Computed values

With DFT-r2SCAN, we obtain for Li4PdCdGe2 [P-4m2] an enthalpy of formation of -0.44 eV/atom.